DFT results

We ran HSE06 hybrid DFT on the AlNi4(001) surface [I4/m] (5.3 Å thick layer) and found that its density of states within about 0.2 eV of the Fermi level is 0.398 states/eV per atom.

When Zr4AsN2S [P-6m2] is calculated with OFR2, the density of states within about 0.2 eV of the Fermi level is 0.391 states/eV per atom.

When the (101) surface of WNi3Zn2 [P4/mmm] (7.7 Å film) is calculated with HSE06 hybrid DFT, the density of states within about 0.2 eV of the Fermi level is 0.399 states/eV per atom.

When a film, in (010) orientation, of Al4CoTi (~10 Å thick, indexed on the ordered crystal's axes) is calculated with r2SCAN meta-GGA, the density of states within about 0.2 eV of the Fermi level is 0.623 states/eV per atom.

When SnGaZnSb3 [Imm2] is calculated with DFT-LDA, the density of states within about 0.2 eV of the Fermi level is 0.049 states/eV per atom.

We ran HSE06+D3(BJ) on a free-standing 2D crystal of MoV2Te6 [C2/m] (2 monolayers) (remark: doubtful) and found that its density of states within about 0.2 eV of the Fermi level is 0.199 states/eV per atom.

When a free-standing 2D crystal of TaHf2SSe5 [Cm] (1 layer thick) is calculated with HSE12s, the density of states within about 0.2 eV of the Fermi level is 0.273 states/eV per atom.

When the ZrPS(100) surface [P4/nmm] (8.9 Å thick layer) is calculated with DFT (PBEsol), the density of states within about 0.2 eV of the Fermi level is 0.584 states/eV per atom.

We ran HSE12s on the W5NbTa2(100) surface [I4/mmm] (11.3 Å thick layer) (remark: doubtful) and found that its density of states within about 0.2 eV of the Fermi level is 0.522 states/eV per atom.

We ran MS-B86bl on the (100) surface of TaW3Mo4 [Immm] (7.9 Å film) and found that its density of states within about 0.2 eV of the Fermi level is 0.885 states/eV per atom.

We ran r2SCAN+rVV10 on In5N2As2Sb [Cm] and found that its density of states within about 0.2 eV of the Fermi level is 0.096 states/eV per atom.

When the (100) surface of Nb2TiMoC4 [I-4m2] (4.4 Å film) is calculated with r2SCAN+D3(BJ)-ATM (remark: doubtful), the density of states within about 0.2 eV of the Fermi level is 0.344 states/eV per atom.

When the Co3Si(100) surface [Pmmn] (7.9 Å thick layer) is calculated with DFT (PBEsol), the density of states within about 0.2 eV of the Fermi level is 1.176 states/eV per atom, the spin polarisation near the Fermi level is -56.09 % and the largest spin moment on one atom is 1.341 μB.

We ran vdW-DF-C09 on the GaCuAu4(010) surface [Cmmm] (10.9 Å thick layer) and found that its density of states within about 0.2 eV of the Fermi level is 0.336 states/eV per atom.

We ran r2SCAN meta-GGA on the Co2YSi2(100) surface [I4/mmm] (11.5 Å thick layer) and found that its density of states within about 0.2 eV of the Fermi level is 0.668 states/eV per atom.

When the Zn4RhIrSi2(11-20) surface [P-6m2] (4.0 Å thick layer) is calculated with HISS, the density of states within about 0.2 eV of the Fermi level is 0.444 states/eV per atom.